- LiCuO2 [#12]: r2SCAN+U density 4.59 g/cm³, energy above competing phases 17 meV/atom
- KFe2OF5(1 0 0) surface [#123]: r2SCAN+U (remark: may be polar) surface energy 1.21 J/m²
- CsSr4YAs4 [#10]: DFT (r2SCAN) volume 36.6 Å³ per atom
- boron oxide [#36]: DFT (r2SCAN) density 3.11 g/cm³, energy above competing phases 30 meV/atom, cohesive energy 6.69 eV/atom; vs experiment: B2O3 (amorphous): density 1.8 g/cm³ (ambient conditions); B2O3 (phase not stated): cohesive energy 6.467 eV per atom (heats of formation)
- Ca2MnO3 [#160]: DFT (r2SCAN) largest atomic moment 3.72 μB, magnetisation 0.00 T, lead of parallel spins over the best other order -96.1 meV per magnetic atom
- infinite-layer SrFeO2 [P4/mmm]: r2SCAN+U density 5.25 g/cm³, energy above competing phases 26 meV/atom
- CuIn2GeO6 [#62]: r2SCAN+rVV10 formation energy -1.67 eV per atom
- Cu2CSe3 [#36]: r2SCAN+rVV10 density 5.66 g/cm³, energy above competing phases 383 meV/atom, cohesive energy 3.77 eV/atom, states at Fermi level 0.11 per eV per atom